DFT results

According to DFT (r2SCAN), amorphous Co55Fe15B30 (at.%) (remark: a learned potential made the glass) has a mass density ρm of 7.860 g/cm3, an average coordination number of 11.9, an average bond length of 2.362 Å and a formation energy per atom (E_form) of -0.0187 eV atom⁻¹.
According to DFT (r2SCAN), amorphous C35Si35B30 at 2.308 g/cm³ (remark: a learned potential made the glass) has a zero-frequency dielectric constant of 14.0.
According to r2SCAN+rVV10, amorphous Sb24S50Te26 (remark: a learned potential made the glass) has a mass density ρm of 4.449 g/cm3, an E of 20.9 GPa, an average bond length of 2.537 Å and a formation energy per atom (E_form) of -0.0631 eV atom⁻¹.
At the r2SCAN with HSE06's shift level, amorphous (Ta2O5)0.695(ZrO2)0.203(TiO2)0.102 (remark: a learned potential made the glass) shows a calculated band gap energy by the Tauc method of 4.67 eV and a refractive index (633 nm) of 2.082.
At the DFT (r2SCAN) level, amorphous Ti69Ca17Mo8W6 (remark: a learned potential made the glass) shows a mass density ρm of 4.686 g/cm3, an average coordination number of 12.0, an average bond length of 3.035 Å and a formation energy per atom (E_form) of 0.254 eV atom⁻¹.
At the r2SCAN+rVV10 level, amorphous (ZnO)0.56(SiO2)0.24(WO3)0.2 (remark: a learned potential made the glass) shows a mass density ρm of 4.938 g/cm3, an E of 59.3 GPa, a ⟨CN_cation⟩ of 4.30, an average bond length of 1.865 Å and a formation energy per atom (E_form) of -2.15 eV atom⁻¹.
According to DFT (r2SCAN), amorphous Ge14Sb19Te20Se47 (at.%) (remark: a learned potential made the glass) has a zero-frequency dielectric constant of 18.3.
According to r2SCAN with HSE06's shift, amorphous As26Ge24Sb20Te30 (remark: a learned potential made the glass) has a refractive index (1550 nm) of 4.959.
According to r2SCAN with HSE06's shift, amorphous Ge17Te63Se20 (remark: a learned potential made the glass; this method failed a lab check: Tauc gap, between like materials) has a calculated band gap energy by the Tauc method of 0.709 eV.
According to a learned potential, amorphous Ta0.37Si0.35La0.28O1.591N0.303 has a ρ_mass of 5.788 g/cm3, a total atomic number density of 69.38 atoms/nm³ and a ⟨CN_cation⟩ of 5.538.
At the DFT (r2SCAN) level, amorphous Zn69W20In11 oxide (remark: a learned potential made the glass) shows a zero-frequency dielectric constant of 14.2.
At the r2SCAN with HSE06's shift level, amorphous (SiO2)0.75(Y2O3)0.25 (remark: a learned potential made the glass) shows a calculated band gap energy by the Tauc method of 6.39 eV and a refractive index (633 nm) of 1.704.